DFT results

HSE06 ΔSCF on r2SCAN+rVV10 geometries gives a C atom (in a molecule with no bond to the surface; bonded to H and 2 C; one of 5 alike) of intact adsorbed PhSH on amorphous SiO2 with 4.1 Si-CH3 per nm² (coverage 0.69 per nm²) (remark: not checked against measurements; one small patch, and a learned potential made the glass) a core-level C 1s binding-energy shift (relative to C bonded to H and 2 C in gaseous PhSH, 1.39 and 1.40 Å from its heavy neighbours) of -1.15 eV.